Simulation summary

| Formula | Symmetry | Functional | Remark | Highest Γ-point phonon frequency [1/cm] |
|---|---|---|---|---|
| Zr6O | P-31m | r2SCAN | without LO-TO splitting | 400 |
| barium zirconium borate | R-3 | r2SCAN | without LO-TO splitting | 1254 |
| Sc3Ga5O12 | Ia-3d | r2SCAN | without LO-TO splitting | 795 |
| BaSrMgSi2O7 | P2_1 | r2SCAN | without LO-TO splitting | 995 |
| CoGaF5 | C2/c | r2SCAN+U | without LO-TO splitting | 645 |
| SrVSeO6 | P-31c | r2SCAN | without LO-TO splitting | 754 |
| BaFeTeO6 | P312 | r2SCAN+U | without LO-TO splitting | 687 |
| MnSn(BO3)2 | R-3 | r2SCAN+U | without LO-TO splitting | 1239 |
| Ca2HfSnO6 | P2_1/c | r2SCAN | without LO-TO splitting | 765 |
| Gd(HF)(BF4)2F | P21/m | r2SCAN | has imaginary modes; without LO-TO splitting | 3275 |
| RbAuI3 | C2/m | r2SCAN+rVV10 | without LO-TO splitting | 192 |
| LaSeF | Pnma | r2SCAN+rVV10 | without LO-TO splitting | 382 |